Calculated properties

Task: estimate the DFT (r2SCAN) result for AlGa<sub>2</sub>N<sub>3</sub> in No. 9.
Answer: mean distance from the Ga site to its 3 nearest neighbours 1.951 Å

Q: What does DFT-PBEsol give for CaTlGaN<sub>2</sub> in No. 8?
A: The mean distance from the Ga site to its 3 nearest neighbours is 2.047 Å.